HSE run on MgLi₂Si (No. 186) finished: theoretical electronic band gap = 0.00 eV
GGA-PBE run on Be₅Hf (No. 191) finished: ΔEf = -0.23 eV/atom
r2SCAN+rVV10 run on ZrSeS (No. 164) finished: cell volume per atom = 24.2 Å^3/atom
r2SCAN+rVV10 run on K2NiF4-type NiRb₂F₄ finished: cell volume per atom = 16.0 Å^3/atom